Simulation summary

| crystal | symmetry | system | method | remark | result |
|---|---|---|---|---|---|
| B8 Co7 Ni1 | Pm | - | r2SCAN+rVV10 | doubtful: the average over energy may be far from the value at the Fermi level itself, and can even change the other way | density of states within about 0.4 eV of the Fermi level 0.300 states/eV per atom |
| Pd2 Ta1 | Immm | (010) facet, 9.6 Å film | r²SCAN | - | surface energy 2.63 J/m² |